When acetic acid adsorbed on a free monolayer of MoSe2 (undissociated, 0.66 molecules/nm²) is calculated with r2SCAN+rVV10, the shortest nonbonded distance from adsorbate H to surface Se is 3.06 Å, the largest change in C-O bond length on adsorption is -0.003 Å, the largest change in C-H bond length on adsorption is 0.002 Å and the largest change in O-H bond length on adsorption is 0.001 Å.